{"formula": "non-crystalline SiO₂ with 2.1 O–Si(CH3)3 and 2.1 OH per nm²", "case": "one impact of a neutral 25 eV Ar atom, perpendicular incidence, aimed 0.1 Å off the highest Si atom, path 1.55 Å from H (1.8 Å above the top) and 1.67 Å from H (1.9 Å above the top), substrate at 0 K, depths from the host's highest atom, positive downward, negative above", "xc": "r²SCAN molecular dynamics", "remark": "the total energy wasn't well conserved; one trajectory, not a mean; a learned potential made the glass", "projectile kinetic energy at 49.1 fs [eV]": 1.04, "projectile kinetic energy at 72.6 fs [eV]": 1.55, "projectile kinetic energy at 94.1 fs [eV]": 1.66, "projectile kinetic energy at 115.6 fs [eV]": 1.67}
{"formula": "amorphous Al₂O₃ bearing F, in a rearranged configuration", "case": "one impact of a neutral 15 eV Ar atom, θ = 0°, impact point 0.1 Å from the topmost atom, F, trajectory 0.07 Å from F sitting 1.3 Å above the top and 0.98 Å from top-level Al, T = 0 K, depth measured downward from the host's top atom, negative above it", "xc": "r²SCAN molecular dynamics", "remark": "the total energy wasn't well conserved; one trajectory, not a mean; a learned potential made the glass", "projectile kinetic energy at 1.3 fs [eV]": 15.01, "projectile kinetic energy at 8.9 fs [eV]": 14.86, "projectile kinetic energy at 16.7 fs [eV]": 12.98, "projectile kinetic energy at 24 fs [eV]": 6.12, "projectile kinetic energy at 28 fs [eV]": 2.71, "projectile kinetic energy at 63.1 fs [eV]": 0.51}
{"formula": "Si₀.₅Ge₀.₅(100)-2×1 passivated with one chlorine atom per dimer atom", "case": "one impact of a neutral 50 eV Ar atom, angle of incidence 75° (normal = 0°), 1.85 Å from Cl 1.9 Å above the top and 1.08 Å from Cl 2.0 Å above the top, 0 K, depth below the topmost host atom, negative for positions above it", "xc": "r²SCAN molecular dynamics", "remark": "one trajectory, not a mean", "projectile kinetic energy at 180.9 fs [eV]": 43.11}
{"formula": "Si(100)-(2×1):F with one F per dimer Si atom", "case": "one impact of a neutral 25 eV Ne atom, incident along the surface normal, on a trajectory passing 1.31 Å from the Si atom 2.5 Å below the top and 0.63 Å from the Si atom 3.9 Å below the top, substrate at 0 K, depth measured down from the topmost host atom, negative above it", "xc": "r²SCAN molecular dynamics", "remark": "one trajectory, not a mean", "projectile kinetic energy at 0.8 fs [eV]": 24.99, "projectile kinetic energy at 5 fs [eV]": 24.93, "projectile kinetic energy at 9.3 fs [eV]": 24.72, "projectile kinetic energy at 13.5 fs [eV]": 24.56, "projectile kinetic energy at 17.7 fs [eV]": 24.62, "projectile kinetic energy at 22 fs [eV]": 24.40}
{"formula": "free monolayer of h-BN", "case": "one impact of a neutral 25 eV H atom, incident along the normal, aimed at a point 0.1 Å from the highest B atom, on a line that passes 0.10 Å from B at the top and 1.38 Å from N at the top, slab at 0 K, depths below the host's highest atom, negative above it", "xc": "r²SCAN molecular dynamics", "remark": "one trajectory, not a mean", "projectile kinetic energy at 5.7 fs [eV]": 18.22, "projectile kinetic energy at 6.7 fs [eV]": 18.91, "projectile kinetic energy at 7.8 fs [eV]": 19.03}
{"formula": "clean m-HfO₂(1̄11)", "case": "one impact of a neutral 25 eV He atom, incidence along the surface normal, impact parameter 0.80 Å with respect to O at 1.2 Å depth and 1.59 Å with respect to Hf at 1.2 Å depth, surface temperature 0 K, depth counted downward from the top host atom", "xc": "r²SCAN molecular dynamics", "remark": "the total energy wasn't well conserved; one trajectory, not a mean", "projectile kinetic energy at 0.4 fs [eV]": 25.00, "projectile kinetic energy at 2.2 fs [eV]": 24.96, "projectile kinetic energy at 4.1 fs [eV]": 24.66, "projectile kinetic energy at 6 fs [eV]": 22.58, "projectile kinetic energy at 8.1 fs [eV]": 15.22, "projectile kinetic energy at 10.7 fs [eV]": 13.92}
{"formula": "reconstructed clean β-Si₃N₄(0001)", "case": "one impact of a neutral 50 eV Ar atom, polar angle 55° from the surface normal, flight line 0.82 Å from N 0.5 Å down from the top and 1.53 Å from Si 1.9 Å down from the top, slab temperature 0 K, depth = distance below the highest host atom, negative if above", "xc": "r²SCAN molecular dynamics", "remark": "one trajectory, not a mean", "projectile kinetic energy at 25.9 fs [eV]": 48.49, "projectile kinetic energy at 30.2 fs [eV]": 43.76, "projectile kinetic energy at 42.1 fs [eV]": 11.40, "projectile kinetic energy at 43.4 fs [eV]": 8.47, "projectile kinetic energy at 56.7 fs [eV]": 3.35, "projectile kinetic energy at 87.2 fs [eV]": 4.29}
{"formula": "Mo(110)-(2×1)-O, 0.5 ML O in threefold hollow sites", "case": "one impact of a neutral 50 eV Ar atom, incident along the normal, on a line that passes 0.97 Å from Mo 0.1 Å below the top and 1.70 Å from Mo at the top, slab at 0 K, depths below the host's highest atom, negative above it", "xc": "r²SCAN molecular dynamics", "remark": "one trajectory, not a mean", "projectile kinetic energy at 0.8 fs [eV]": 50.04, "projectile kinetic energy at 5 fs [eV]": 50.00, "projectile kinetic energy at 9.2 fs [eV]": 49.73, "projectile kinetic energy at 13.4 fs [eV]": 48.44, "projectile kinetic energy at 17.8 fs [eV]": 41.01, "projectile kinetic energy at 21.8 fs [eV]": 22.59}